First-principles data

Formula & Symmetry & Method & Remark & Enthalpy of formation [eV per atom] & lab value \\
\hline
Ti2ZrCr2CO4 & Imm2 & MS-PBEl & doubtful: it includes the strain energy of another functional's geometry & -1.6 & - \\
SrNi2GaAl & I-4m2 & MACE-MPA-0 (machine-learned potential) & - & -0.3 & - \\
BiAgS2 & P4mm & PBEsol+D3 & - & -0.3 & BiAgS2 (phase not stated): formation enthalpy -118.6 kJ/mol (298 K, EMF) \\
LaAuAg & I4mm & RPA@r²SCAN & doubtful: it includes the strain energy of another functional's geometry & -0.5 & - \\
InGdS2 & R-3m & MACE-MPA-0 (machine-learned potential) & - & -1.4 & - \\
AlInP2 & P3m1 & r2SCAN & - & -0.5 & - \\
Ag5ScAs & P4/mmm & LDA & - & 0.0 & - \\
IrMo3 & Pm-3n & LAK & doubtful: it includes the strain energy of another functional's geometry & -0.1 & - \\
Sn2SrBaBr12 & R-3m & r2SCAN & doubtful: it includes the strain energy of another functional's geometry & -1.5 & - \\
MoCo2Pt & P4/mmm & PBEsol & - & -0.1 & - \\
C6F4Br2 & P21/c & PET-MAD-S 1.6+D3(BJ) (machine-learned potential) & - & -0.6 & - \\
BaAu & Pnma & AM05 & doubtful: it includes the strain energy of another functional's geometry & -0.7 & - \\
Co6Pt5Mn & Cmmm & PBEsol & - & 0.0 & - \\
Zn2MgBa & R3m & PBEsol & - & -0.1 & - \\
Ti6Ta & I4/mmm & LDA & doubtful: it includes the strain energy of another functional's geometry & 0.1 & - \\
ZrRu2Sn & Fm-3m & HSE06 & doubtful: it includes the strain energy of another functional's geometry & -0.9 & - \\